monoclinic CeEr3S6 (#11), at 300 K
functional: r2SCAN
frequency at 50% cumulative lattice thermal conductivity for 100 nm grains: 57 cm⁻¹
frequency at 90% cumulative lattice thermal conductivity for 100 nm grains: 112 cm⁻¹